DFT results

ZrHfO₄ (space group Pc), N_O-Y_Hf, polar orthorhombic phase, alternating Hf and Zr (001) planes, +3 charge state, 3-fold coordinated O site, C1 symmetry by RPBE at r2SCAN's lattice => mean distance from N to 2 O neighbours (for the defect's N) 1.361 Å
sapphire (Al₂O₃), Mg_Al-N_O, C1-symmetric defect with net charge +2 by HSE06 at r2SCAN's lattice => mean distance from N to 2 O neighbours (for the defect's N) 1.464 Å, bond length Mg-O (the shortest at the defect) 1.869 Å